a 5-atom Mn cluster on bare MgO(100), unreacted with the surface
functional: r2SCAN+rVV10
remark: this method missed its lab check
energy of the heaped or upright form less the flat-lying form: -0.86 eV

zinc-blende GaAs (F-43m), Te on As's site next to a vacancy of Ga, net spin 2 μB at charge 0 and 1 μB at charge -1
functional: HSE06
remark: from an extrapolated curve; such values missed their lab check
relaxation energy (charge 0, from the geometry of charge -1): 0.13 eV
Huang Rhys factor (charge 0, from the geometry of charge -1): 12

aqueous-phase Hf–O bond scission in the cluster model Hf(OH)₃–OTi(OH)₃ of doped or mixed HfO₂, etchant H₂O₂ with its O–O bond unbroken, 3 further explicit waters, etchant at 1 mol/L, a path on which the metal first binds the new group
functional: PBE0-D3(BJ)/SMD//B3LYP-D4
remark: this method missed its lab check; the metal has fewer neighbors than in many solids, so may react far more easily than its film; the metal may hold too few waters; ωB97M-V's barriers on metals are below measured ones; forms with a further bridge, which can be much lower, were left out
Gibbs energy barrier at 25 °C (largest rise from the reactants or any minimum reached first): 55.5 kJ/mol
log10 of the Eyring rate per bond in s⁻¹ (25 °C, 1 mol/L of etchant): 3.1

β-gallia (C2/m), O self-interstitial next to Si on the Ga site, charge -1, at a 4-fold site of Ga, C1 symmetry, local vibrational mode: the 2nd highest of 3
functional: HSE06 at r2SCAN's lattice
remark: its lab check passed, but had no case like this; the structure may be metastable in r2SCAN
harmonic wavenumber: 871 cm-1

lanthanum and silicon co-doped monoclinic HfO₂ (P21/c) on 12.5% and 6.25% of cation sites respectively, with 3.12% of O sites vacant for charge compensation, stress-free, one quasi-random Hf26La4Si2O62 cell
functional: r2SCAN+rVV10
remark: a more distorted form of the stress-free monoclinic phase is lower
effective coordination number of La: 6.4
mean bond length of La: 2.385 Å
effective coordination number of Hf: 6.3
mean bond length of Hf: 2.114 Å
effective coordination number of Si: 4.7
mean bond length of Si: 1.736 Å

Cl dopant at the O site of amorphous Ga-Zn-O with cation ratio Ga:Zn = 1:1, mean over sites, Fermi level at the conduction band minimum, against ½Cl2 and ½O2
functional: DD-PBE0
remark: a learned potential made the glass; not checked against measurements
formation energy (charge +1): 2.88 eV

N-doped ZnTe (F-43m, 5.6×10²⁰ cm⁻³, 3.12% of Te sites substituted), periodic array of neutral dopants, at the undoped r2SCAN+rVV10 lattice, no spin-orbit coupling
functional: LAK on r2SCAN geometries
remark: not checked against measurements
energy of the conduction valley at L relative to the band edge (undoped host): 0.255 eV
change on doping in the energy of the conduction valley at L relative to the band edge: 0.536 eV

amorphous In-Ga-Zn oxide (In:Ga:Zn = 1:4:1), O atom (bonded to 2 Ga and 1 Zn; 3.74 Å from the defect) at interstitial H (charge -1; as a hydroxyl; nearest metals Ga at 2.4 Å, Zn at 2.5 Å, Ga at 2.8 Å, In at 2.8 Å and Zn at 3.0 Å)
functional: r2SCAN
remark: such values missed their lab check; a learned potential made the glass; metals trap two of the electrons, and in HSE06 such forms are almost never as stable as charge +1
quadrupole coupling C_Q of ¹⁷O: 4.49 MHz
field-gradient asymmetry η: 0.71

hexagonal lanthanum(III) oxide (P-3m1), O self-interstitial next to interstitial H, charge -1, at a 6-fold site of O, C2h symmetry, local vibrational mode: the 3rd highest of 5
functional: r2SCAN
remark: the structure may be metastable in r2SCAN
harmonic wavenumber: 1088 cm-1
harmonic wavenumber (70-site cell, one k-point): 1086 cm-1
harmonic wavenumber (D in place of the defect's H): 800 cm-1

reaction Ni(Me-amd)2* → Ni(CH3NC(CH3)NCH2)(Me-amd)* + H* on Al/Ni-terminated NiAl(110) precovered with 1.8 CH3CH(CH2)CH3 per nm², 1.64 nm² cell, Me-amd: N,N'-dimethylacetamidinate
functional: harmonic transition-state theory on RPBE//rev-vdW-DF2
remark: may be too fast, as any rise to the separated fragments isn't counted
log10 of the forward rate constant in s⁻¹ (200 °C): -2.0
log10 of the forward rate constant in s⁻¹ (300 °C): 0.6
log10 of the forward rate constant in s⁻¹ (400 °C): 2.4
log10 of the reaction probability per collision from the gas (300 °C, if the layer doesn't block it): -14.9

zinc-blende GaP (F-43m), N on P's site next to a vacancy of Ga, charge -2, spin 1/2, about C1 symmetry, nucleus: Ga with 4 P at 2.37 to 2.41 Å, 5.58 Å from the atom with the most spin
functional: PBEsol on HSE06 geometries
remark: the isotropic part lacks core polarization
isotropic ⁶⁹Ga hyperfine coupling a: 43.9 MHz
axial ⁶⁹Ga hyperfine coupling b (A∥ = a + 2b): 7.80 MHz

elemental silicon-I, interstitial C next to substitutional Au, net spin 2 μB at charge +1 and 1 μB at charge 0
functional: DD-r2SCAN
remark: the same atoms are lower as another defect; the spin is unsure; such values missed their lab check
relaxation energy (charge +1, from the geometry of charge 0): 0.09 eV
Huang Rhys factor (charge +1, from the geometry of charge 0): 4.6
effective phonon energy (charge +1, along the +1/0 configuration coordinate): 20 meV
relaxation energy (charge 0, from the geometry of charge +1): 0.06 eV
Huang Rhys factor (charge 0, from the geometry of charge +1): 3.0
effective phonon energy (charge 0, along the +1/0 configuration coordinate): 21 meV

wurtzite gallium(III) nitride, interstitial Be next to Fe on the Ga site, in its lowest form at each charge
functional: DD-r2SCAN
remark: not checked against measurements
relaxation volume (charge 0): 10.6 Å³
slope of the formation energy with tensile biaxial strain in the (001) plane (charge 0): -223 meV/%
slope of the formation energy with tensile strain under uniaxial stress along [100] (charge 0, minimum over orientations): -76 meV/%
slope of the formation energy with tensile strain under uniaxial stress along [100] (charge 0, maximum over orientations): -73 meV/%

surface reaction CH₂CH(CH₂)O_ads → CH₂CH(CH)O_ads + H_ads on single-crystal Ir(100)
functional: rev-vdW-DF2
remark: not checked against measurements
reaction energy (each species adsorbed separately): -0.06 eV

gas-phase abstraction by NH₂ from the iridium dicarbonyl Ir(EtCp)(CO)2, yielding Ir(cyclo[C(CHCH₃)CHCHCHCH])(CO)₂ and NH₃
functional: transition-state theory with Eckart tunneling on ωB97M-V//ωB97X-D3(BJ)
remark: not checked against measurements
log10 of the reaction probability per collision (100 °C, high-pressure limit): -6.7
log10 of the reaction probability per collision (200 °C, high-pressure limit): -6.3
log10 of the reaction probability per collision (300 °C, high-pressure limit): -6.0
log10 of the reaction probability per collision (400 °C, high-pressure limit): -5.7

non-crystalline In–Ga–Zn oxide with [In]:[Ga]:[Zn] = 1:2:1, 99 O atoms, defect-free, quenched sample 7
functional: r2SCAN
remark: not checked against measurements; a learned potential made the glass
standard deviation over atoms of the initial-state O 1s shift: 0.36 eV
lowest initial-state O 1s binding-energy shift (relative to their mean): -0.72 eV
highest initial-state O 1s binding-energy shift (relative to their mean): 0.83 eV

(100) slab in vacuum with 6 cation layers cleaved from bulk α-PbO₂-type TiO₂ (space group Pbcn), indexed on a 4.5 × 5.5 × 4.9 Å cell, with 1 H2O taken up on each face per 27 Å² cell
functional: r2SCAN on r2SCAN+rVV10 geometries
remark: not checked against measurements; these methods wrongly put other TiO2 phases below rutile
energy relative to the bulk rutile (P42/mnm) phase and free H2O at 0 K: 145.1 meV per cation
energy of the crystal that it was cut from relative to the bulk rutile (P42/mnm) phase: -19.5 meV per cation

non-crystalline In–Ga–Zn oxide with [In]:[Ga]:[Zn] = 3:1:1, Zn atom (bonded to 4 O; 2.25 Å from the defect) at an O vacancy with one H 3.4 Å away (charge -1; as H on metal; the missing O was bonded to 2 In, 1 Ga and 1 Zn; the metals nearest to the vacant site are In at 1.9 Å, In at 1.9 Å, In at 2.5 Å, Zn at 2.5 Å and Ga at 3.3 Å)
functional: r2SCAN
remark: such values missed their lab check; a learned potential made the glass; metals trap two of the electrons, and in HSE06 such forms are almost never as stable as charge +1
quadrupole coupling C_Q of ⁶⁷Zn: -18.1 MHz
field-gradient asymmetry η: 0.78

non-crystalline In–Ga–Zn oxide with [In]:[Ga]:[Zn] = 10:1:1, O atom (bonded to 2 In and 1 Zn; to 3 In and 1 Zn without the defect; 3.85 Å from the defect) at an O vacancy (charge 0; the missing O was bonded to 3 In; nearest metals In at 2.1 Å, In at 2.2 Å, In at 2.8 Å, In at 3.6 Å and In at 3.6 Å)
functional: r2SCAN
remark: such values missed their lab check; a learned potential made the glass; it may ionize in a larger cell; includes a lasting rearrangement of the glass
quadrupole coupling C_Q of ¹⁷O: 4.14 MHz
field-gradient asymmetry η: 0.41

reaction AlCpCl* → Al(Cp)* + Cl* on Al/Rh-terminated RhAl(110)
functional: harmonic transition-state theory on rev-vdW-DF2
remark: this method missed its lab check on barriers; an adsorbate's ring lies on the surface, and has nearly left its metal
log10 of the forward rate constant in s⁻¹ (200 °C): 6.8
log10 of the forward rate constant in s⁻¹ (300 °C): 8.1
log10 of the forward rate constant in s⁻¹ (400 °C): 9.0

SiH3(NMe2) adsorbed on bare 4H-SiC(11-20), coverage 0.93 per nm², reacted: split into SiC2H8N (on C and Si) and H (on Si), 1 Si-H bond opened
functional: ωB97M-V//r2SCAN+rVV10
remark: the same calculation in r2SCAN+rVV10 missed its lab check; other products may be lower
reactive adsorption energy from the gas (negative if exothermic): -4.61 eV

non-crystalline In–Ga–Zn oxide with [In]:[Ga]:[Zn] = 3:2:1, Ga atom (bonded to 4 O at 1.82 to 1.87 Å) (the higher in coupling of 2 such), defect-free, quenched sample 4
functional: HSE06 on r2SCAN geometries
remark: such values missed their lab check; a learned potential made the glass
quadrupole coupling C_Q of ⁷¹Ga: 17.3 MHz

platinum dialuminide (Fm-3m), fluorite-type structure, in shear on (111) along [-1-12], other stresses relaxed
functional: PBEsol
remark: past the first instability in r2SCAN
true shear stress (at 10.5% shear strain): 2.44 GPa
true shear stress (at 12.2% shear strain): 2.51 GPa
true shear stress (at 13.1% shear strain): 2.44 GPa
true shear stress (at 14% shear strain): 2.32 GPa

N₂ adsorbed on a Ru(0001) slab already carrying 1.9 chd per nm², 1.59 nm² cell, chd: 1,3-cyclohexadiene
functional: rev-vdW-DF2
net Bader charge on the adsorbate: -0.34 e
work function change on adsorption: 0.41 eV
highest harmonic wavenumber of the adsorbate: 2057 cm-1